Q: What does ωB97M-V without VV10//ωB97X-D3(BJ) give for gaseous AlMe(PH3) (name: methyl(phosphine)aluminium) (remark: not checked against measurements)?
A: The static isotropic electronic polarizability α_iso is 14.2 Å3.

Task: estimate the ωB97M-V without VV10//ωB97X-D3(BJ) result for gaseous Fe(OH)(Me-amd) (name: (N,N'-dimethylacetamidinato)(hydroxo)iron) (remark: not checked against measurements).
Answer: static isotropic electronic polarizability α_iso 14.6 Å3